Computed values

| Crystal | Symmetry | Case | Method | Remark | Result |
|---|---|---|---|---|---|
| ZnPbMg2Te4 | Pm | - | r2SCAN | doubtful | hole mass (harmonic mean over directions) 0.390 m_e |
| Au2Pt9Mn | P4/mmm | -1.5% (100) biaxial strain | OFR2 | - | density of states within about 0.4 eV of the Fermi level 0.916 states/eV per atom; spin polarisation near the Fermi level 6.58 %; largest spin moment on one atom 3.807 μB |
| SrGa2Te4 | Cccm | - | AM05 | - | energy of formation -0.8 eV per atom |
| Co2BaGe | P63/mmc | at 1.5 GPa | PBEsol | - | lattice constant a 4.091 Å; lattice constant c 10.87 Å; density 6.909 g/cm³; mean distance to the nearest neighbour 2.510 Å; shortest distance from Co to its first shell of neighbours 2.371 Å; longest distance from Co to its first shell of neighbours 2.399 Å |
| Sn4Cu2Ni | C2/m | - | PET-OMat-S (machine-learned potential) | - | bulk modulus 79 GPa |
| CuBa2P2 | Cmc21 | applied [100]–[001] shear of +3% | optPBE-vdW | - | density of states within about 0.2 eV of the Fermi level 0.620 states/eV per atom |
| Zr4Pt4CN | C2/m | - | PBEsol | - | density of states within about 0.2 eV of the Fermi level 0.904 states/eV per atom |
| KCsS | Pnma | - | PBEsol | - | hole mass (harmonic mean over directions) 1.562 m_e; shear modulus (Hill average) 9.71 GPa; Young's modulus (Hill average) 25.07 GPa; Poisson's ratio (Hill average) 0.290; longitudinal speed of sound in a polycrystal 3.130 km/s |
| Co5W | Cmmm | - | PBEsol | - | volume 11 Å³ per atom |
| InGaAl4N2As4 | C2/m | - | PET-OMat-S (machine-learned potential) | - | energy of formation -0.2 eV per atom |
| Co9AgSn2 | P-3m1 | - | PBEsol+DMFT | - | largest lasting moment of a d shell in the paramagnet 1.740 μB; largest instantaneous moment of a d shell 1.912 μB |
| C18H12Br4 | P-1 | +2.4% biaxial strain in the (001) plane | r2SCAN+D3(BJ) | - | energy relative to the unstrained cell 0.712 meV/atom; mean in-plane stress, positive in tension 0.339 GPa |
| In2CdCu2Se5 | Cm | -0.8% (001) biaxial strain | r2SCAN | - | longest distance from In to its first shell of neighbours 2.649 Å; strain normal to the (001) plane 0.994 % |
| Ti8C2N3 | C2/m | (001) plane strained biaxially by +1.5%, remaining dimensions unchanged | r2SCAN | - | density of states within about 0.4 eV of the Fermi level 0.527 states/eV per atom; energy relative to the unstrained cell 7.455 meV/atom; mean in-plane stress, positive in tension 6.712 GPa |
| Cr2Ti3 | R-3m | - | HSE06 | - | density of states within about 0.2 eV of the Fermi level 0.378 states/eV per atom |
| C16H24B2P2 | P-1 | at 0.5 GPa | r2SCAN+D3(BJ) | - | mean electron mass 2.14 electron masses |
| Fe2Rh3Pt2Ni | Amm2 | - | PET-OMat-S (machine-learned potential) | - | shear modulus (Hill average) 80.49 GPa; Young's modulus (Hill average) 203.2 GPa; Poisson's ratio (Hill average) 0.262; longitudinal speed of sound in a polycrystal 4.340 km/s; transverse speed of sound in a polycrystal 2.463 km/s; elastic Debye temperature 341.6 K |
| SbGaF6 | R-3 | - | MS2 | doubtful: it includes the strain energy of another functional's geometry | energy of formation -2.4 eV per atom |
| C16H48Ge4Al2P2 | P-1 | - | GW (G0W0 from PBE) | - | calculated smallest direct gap 6.103 eV |
| ordered Sr0.8Ba0.2S | I4/mmm | - | PBEsol | - | elastic Debye temperature 313.4 K |
| Sn2ZrFe2 | I4/mmm | - | LDA | - | density of states within about 0.2 eV of the Fermi level 0.710 states/eV per atom; spin polarisation near the Fermi level -46.58 %; largest spin moment on one atom 2.618 μB |
| FeMgCl6 | R-3 | NSP calculation | PBEsol | - | density of states within about 0.4 eV of the Fermi level 0.878 states/eV per atom; energy relative to the ferromagnetic start 368.8 meV per Fe atom |
| LiH3N3C3Se3Cl | R3m | at 4 GPa | HSE06+D3 | - | lattice constant a 8.670 Å; lattice constant c 9.946 Å; density 2.773 g/cm³; mean distance to the nearest neighbour 1.404 Å; change in volume -14.87 % |
| Al2Rh3IrW2 | Cmmm | - | optB88-vdW | doubtful: it includes the strain energy of another functional's geometry | energy relative to the I4mm order -0.202 meV/atom |